PBEsol run on SnGe8C (space group Cm) finished: mean atomic volume = 21.3 Å³ per atom